{"formula": "KYO2", "sg": "P63/mmc", "xc": "HSE06", "calculated direct band gap [eV]": 5.759}
{"formula": "PtNi₅Ru₄", "sg": "#38", "xc": "PET-OMat-S (machine-learned potential)", "volume per atom [Å³ per atom]": 13}